Simulation summary

[r²SCAN+rVV10] 4-atom Al cluster on hydroxylated monoclinic HfO₂(-111), with 2.3 terminal OH and 2.3 bridging OH per nm², lowest-energy non-flat-lying structure: minimum Al–Al distance within the cluster = 2.42 Å, shortest distance to a surface O atom = 1.82 Å, cluster net charge from Bader analysis = 1.68 e, ms of the cluster (Hirshfeld, net) = 0.0 μ_B, E_adh, frozen free-cluster reference (positive = bound) = 4.99 eV